First-principles data

ZrSnS4 (space group No. 164)
functional: r2SCAN+rVV10
magnetization M: 0.00 μ_B/atom

NaCaY2Mn2Zr2O12 (space group Cc)
functional: DFT (r2SCAN)
magnetization M: 0.35 μ_B/atom

Mo5NiP2 (space group No. 46)
functional: r2SCAN+rVV10
magnetization M: 0.00 μ_B/atom

Co2CuGe3 (space group No. 14)
functional: DFT (r2SCAN)
magnetization M: 0.00 μ_B/atom

calcium metasilicate (CaSiO3) (space group No. 15)
functional: DFT (r2SCAN)
magnetization M: 0.00 μ_B/atom

HfMoO4 (space group P-1)
functional: r2SCAN+U
remark: the magnetic order is undecided
magnetization M: 0.33 μ_B/atom

FeAlSb (space group No. 129)
functional: r2SCAN+rVV10
magnetization M: 0.00 μ_B/atom

L12 TiPd3
functional: DFT (r2SCAN)
magnetization M: 0.00 μ_B/atom